Computed values

[PBEsol+SOC] CaLaCeZn (I4/mmm, no. 139): magnetization M = 0.26 μ_B/atom
[rev-vdW-DF2] ScCo4Zn (F-43m, no. 216), +4.5% uniaxial strain along [111]: magnetization M = 0.73 μ_B/atom